ordered Sc0.6In0.4N [C2/m] / hybrid DFT (HSE06) / calculated electronic band gap 2.8 eV
TiSnSSe3 [Cm], isolated sheet, 2L / optB86b-vdW / work function 5.9 eV
W2Mo5 [C2/m], (001) surface plane, 5.2 Å thick film / DFT (r2SCAN) (remark: doubtful: it includes the strain energy of another functional's geometry) / surface energy per unit area 3.5 J m⁻²
SnPb2Ge8Si3 [Cm] / DFT (r2SCAN) (remark: doubtful) / average DOS within approximately ±0.4 eV of the Fermi level 0.096 states/eV per atom
PrCuAl3 [I4mm] / DFT (PBEsol) / net magnetic moment μ 0.4 μB/atom
CdCr2S4 thiospinel / PET-OMat-S (machine-learned potential) / E_f -0.7 eV per atom
KSnAs [P6_3mc], neutral K vacancy, 24-site supercell, all Δμ = 0 relative to the elemental phases / MACE-MPA-0 (machine-learned potential) / E_form 1.2 eV
Mo4Ag [Fmmm], (010) surface plane, 8.8 Å thick film / DFT (LDA) (remark: doubtful: it includes the strain energy of another functional's geometry) / surface energy per unit area 2.7 J m⁻²
KI, (001) thin film, thickness ~10 Å, Na replacing the outermost K atoms / DFT (PBEsol) / mean distance to the closest neighbouring atom 3.280 Å / out-of-plane distance between the outermost atoms 6.812 Å / d_NN between a substituted site and the rest of the film 3.154 Å
Hf2CH [R-3m], (10-10) surface plane, 3.8 Å thick film / DFT (PBEsol) / surface energy per unit area 2.6 J m⁻²
In6SbAs2P3 [P31m], (10-10) surface plane, 6.5 Å thick film / DFT (PBE) / electron affinity 4.2 eV
ordered WS1.5Se0.5 [P3m1] / PBE+D3(BJ) / unit-cell edge length a 6.368 Å / cell length c 12.30 Å
WHfS2Te2 [P3m1], Bi substituting for Te (next to 3 W), 1 in 8 / DFT (LDA) (remark: doubtful: it includes the strain energy of another functional's geometry) / energy of substitution 1.2 eV
WC-type TaC [P-6m2], Se atom occupying a C lattice site, 1 in every 18 substituted / MACE-MPA-0 (machine-learned potential) / energy of substitution 0.9 eV
Zr3Si3N8 [R3], Ge atom occupying a Si lattice site, 1 in every 6 substituted / DFT (PBE) / energy of substitution 1.8 eV
FeCoNi [I4mm], (110) surface, 5.2 Å film / DFT (PBEsol) / work function 4.8 eV
PdPb2 [I4/mcm] / DFT (r2SCAN) (remark: doubtful: it includes the strain energy of another functional's geometry) / E_f -0.2 eV per atom
Ga3PAsSb [Cm], (010) surface, 4.1 Å film / PBE0@PBE / calculated lowest direct band-gap energy E_dir 2.993 eV
ordered Mg0.25Cd0.25Zn0.5O [P3m1], Ni atom occupying a Zn lattice site (site 1 of 2), 1 in every 8 substituted / DFT (PBEsol) / unit-cell edge length a 3.317 Å / cell length c 10.78 Å / mean dopant–neighbour distance over the 4 closest atoms 1.954 Å / ΔV/V (per-atom volumes) -0.294 %
WRuO4 [P-42_1m], (100) surface plane, 9.5 Å thick film / DFT (PBEsol) / electron affinity 5.6 eV
fluorite-type Al2Cu / DFT (LDA) / average DOS within approximately ±0.4 eV of the Fermi level 0.274 states/eV per atom
Cu2TlTe2 [I4/mmm], neutral Cu vacancy, 25-site supercell, all Δμ = 0 relative to the elemental phases / DFT (PBEsol) / E_form 0.4 eV
Fe5Ni2 [C2/m] / EAM (force field) / volume per atom 11 Å3/atom
ordered AlSb0.5As0.5 [P-4m2] / RPBE+D3 / G_VRH 34.31 GPa / polycrystalline Young's modulus (Hill) 86.58 GPa / AlAs–AlSb mixing energy (F-43m endmembers as reference) 32.87 meV/atom / Poisson's ratio (Voigt–Reuss–Hill average) 0.262 / speed of sound (longitudinal, polycrystalline) 5.185 km/s / polycrystalline shear wave velocity 2.946 km/s